First-principles data

According to PBEsol, V3MoO6 in R3 has a DOS near EF (about ±0.4 eV) of 0.475 states/eV per atom, a spin polarisation near the Fermi level of 16.69 % and a highest spin moment of any atom of 0.963 μ_B.
According to PBEsol, a carbon-for-nitrogen substitution (next to 6 Zr) in ordered Hf0.25Zr0.75N in Pm-3m (1 in 32) has a DOS near EF (about ±0.4 eV) of 0.338 states/eV per atom.
According to PBE+D3(BJ), a bromine-for-tellurium substitution in ZrTe2 in P-3m1 (under -0.75% of biaxial strain in the (0001) plane, 25% Br) has a DOS near EF (about ±0.4 eV) of 0.479 states/eV per atom.
At the r²SCAN level, BiSb3Te6 in Cm shows a DOS near EF (about ±0.4 eV) of 0.060 states/eV per atom.
At the vdW-DF2 level, cubic SrCrO3 (remark: doubtful) shows a DOS near EF (about ±0.4 eV) of 0.561 states/eV per atom.
At the r²SCAN level, Li2Sr in Fd-3m shows a DOS near EF (about ±0.4 eV) of 0.728 states/eV per atom.
At the SCAN level, a bismuth-for-vanadium substitution in rutile VO2 in P42/mnm (25% Bi) shows a DOS near EF (about ±0.4 eV) of 0.288 states/eV per atom, a spin polarisation near the Fermi level of 86.05 %, a net magnetic moment of the simulation cell (spin only) of 2.04 μ_B and a highest spin moment of any atom of 0.944 μ_B.
At the LDA level, a selenium-for-oxygen substitution in HfSiO in P4/nmm (1 in 8) shows a DOS near EF (about ±0.4 eV) of 0.238 states/eV per atom.
At the PBEsol level, NiRu3Si8 in Pm-3m shows a DOS near EF (about ±0.4 eV) of 0.474 states/eV per atom, a mixing enthalpy with respect to Fm-3m NiSi2 and Fm-3m RuSi2 of -38.69 meV per atom, a modulus of rigidity (Hill average) of 19.62 GPa and a Hill-averaged Young's modulus of 56.75 GPa.
According to PW91, Ta2WC3 in P21/m has a DOS near EF (about ±0.4 eV) of 0.387 states/eV per atom.
At the PBE level, C substituting for N (site 2 of 4) in TaNbN2 in Pmm2 (1 in 12) (remark: doubtful) shows a DOS near EF (about ±0.4 eV) of 0.190 states/eV per atom.
According to vdW-DF-cx, TiN in I4/mmm has a DOS near EF (about ±0.4 eV) of 0.424 states/eV per atom.
According to PBE, a molybdenum-for-tungsten substitution in IrWO5 in Amm2 (1 in 4) has a DOS near EF (about ±0.4 eV) of 0.308 states/eV per atom.
According to r²SCAN, O substituting for N (next to 4 Hf and 2 Ti) in HfTiN2 in P4/mmm (1 in 16) has a DOS near EF (about ±0.4 eV) of 0.398 states/eV per atom.
According to PBE, Sr2HfRuO6 in I4/m has a DOS near EF (about ±0.4 eV) of 0.282 states/eV per atom, a spin polarisation near the Fermi level of -71.87 % and a highest spin moment of any atom of 1.242 μ_B.
According to rSCAN, TiTaSi4 in P21/m has a DOS near EF (about ±0.4 eV) of 0.381 states/eV per atom.
According to PBEsol, neutral tantalum on the hafnium site in HfTa2C3 in I4/mmm (30-atom cell) has a DOS near EF (about ±0.4 eV) of 0.294 states/eV per atom.
According to LDA, Au substituting for Cu in Ag2CuSn in Pmm2 (25% Au) has a DOS near EF (about ±0.4 eV) of 0.263 states/eV per atom.
At the r²SCAN level, a 2D sheet of HfZrSn2Te8 shows a DOS near EF (about ±0.4 eV) of 0.315 states/eV per atom.
At the LDA level, a tin-for-silicon substitution in Ni3Si in Pm-3m (1 in 8) (remark: doubtful) shows a DOS near EF (about ±0.4 eV) of 0.563 states/eV per atom.
At the r²SCAN level, MnFeCo2P2 in Pmn21 shows a DOS near EF (about ±0.4 eV) of 0.403 states/eV per atom, a spin polarisation near the Fermi level of -38.87 % and a highest spin moment of any atom of 3.066 μ_B.
At the GFN1-xTB (tight binding) level, N substituting for C in Si7C in P-1 (1 in 4) shows a DOS near EF (about ±0.4 eV) of 0.182 states/eV per atom.
At the PBEsol level, a silicon-for-antimony substitution (next to 3 Ge and 1 Hg) in HgGeSb2 in R3m (12.5% Si) (remark: doubtful: the k-mesh, or the interpolation on it, may be too coarse) shows a DOS near EF (about ±0.4 eV) of 0.317 states/eV per atom.
At the AM05 level, a neutral Ti vacancy (next to 3 C and 3 N) in Ti3CN2 in P-3m1 (24-atom cell) shows a DOS near EF (about ±0.4 eV) of 0.241 states/eV per atom.
According to LDA, a neutral molybdenum interstitial in NbMoSe3Te in P3m1 (24-atom cell) (remark: doubtful: the average over energy may be far from the value at the Fermi level itself, and can even change the other way) has a DOS near EF (about ±0.4 eV) of 0.501 states/eV per atom.
According to r²SCAN, a copper-for-manganese substitution in MnFe2NiB2 in Fmm2 (1 in 6) has a DOS near EF (about ±0.4 eV) of 0.509 states/eV per atom, a spin polarisation near the Fermi level of -15.93 %, a net magnetic moment of the simulation cell (spin only) of 40.63 μ_B and a highest spin moment of any atom of 2.636 μ_B.
According to PBE, Sc substituting for Zr in C15 ZrV2 in Fd-3m (1 in 8) (remark: doubtful) has a DOS near EF (about ±0.4 eV) of 1.834 states/eV per atom.
At the SCAN level, an indium-for-aluminum substitution (next to 2 Ag and 10 Al) in AgAl5 in C2/m (1 in 30) shows a DOS near EF (about ±0.4 eV) of 0.345 states/eV per atom.
At the r²SCAN level, an indium-for-molybdenum substitution (12-fold site) in Ta2Mo2S5Te3 in Cm (25% In) (remark: doubtful: the average over energy may be far from the value at the Fermi level itself, and can even change the other way) shows a DOS near EF (about ±0.4 eV) of 0.307 states/eV per atom.
According to PBE, a substitutional cobalt impurity in face-centered cubic Pt (1 in 27) has a DOS near EF (about ±0.4 eV) of 1.434 states/eV per atom, a spin polarisation near the Fermi level of -8.23 %, a net magnetic moment of the simulation cell (spin only) of 3.808 μ_B and a highest spin moment of any atom of 2.156 μ_B.
According to PBE, a germanium-for-silicon substitution in TiSi in Cmmm (12.5% Ge) has a DOS near EF (about ±0.4 eV) of 0.629 states/eV per atom.
At the WC level, RuCo2NiSi8 in Cm shows a DOS near EF (about ±0.4 eV) of 0.344 states/eV per atom.